Calculated properties

At the DFT-LDA level, NaLiCa2AsP (Pmm2) (1 + 1 superlattice) (remark: doubtful) shows a harmonic average of the effective mass of holes over crystal directions of 2.609 m_e.
According to HISS, ZrCdCu2S2Se2 (Fmm2) (remark: doubtful) has a harmonic average of the effective mass of holes over crystal directions of 1.032 m_e.
At the r2SCAN+rVV10 level, Cd3GeI8 (R-3m) shows a harmonic average of the effective mass of holes over crystal directions of 1.070 m_e, a maximum phonon frequency at Γ (simulation cell) of 152.7 cm-1 and a ΔE_mix vs. R-3m GeI2 and R-3m CdI2 of 3.558 meV atom⁻¹.
According to DFT (PBEsol), BeAgAuGeS4 (I-4) (remark: doubtful: the gap is so narrow that the bands may be inverted) has a harmonic average of the effective mass of holes over crystal directions of 0.189 m_e.